DFT results

[HSE06] Mg2Zn5STe6 (space group R3m): computed energy gap = 1.7 eV
[PBEsol] LaTlTe₂ (space group R3m): hole conductivity effective mass (directional harmonic mean) = 0.276 m_0, G_VRH = 13.88 GPa, VRH Young's modulus = 36.34 GPa, elastic modulus C11 = 47.33 GPa, elastic modulus C12 = 21.66 GPa
[PBEsol] ordered Cd₂Sn₀.₅Ge₀.₅O₄ (space group C2/m), +0.5% biaxial strain parallel to (010): lowest optical phonon frequency at Γ (imaginary shown as negative) = 58.33 cm-1
[PBEsol] PtKO₆I (space group P312), +0.75% biaxial strain parallel to (112̄0): total (electronic + ionic) dielectric constant = 7